Computed values

GeSi (R3m) by HISS → calculated minimum direct band gap 1.807 eV